With r2SCAN with semicore states, we obtain for an O atom (bonded to 3 In at 2.09 to 2.11 Å) in amorphous InGaZnO4 (cooled at 3 K/ps) (defect-free, quenched sample 8) (remark: such values missed their lab check; a learned potential made the glass) an electric quadrupole coupling constant C_Q of the O-17 nucleus of 2.96 MHz.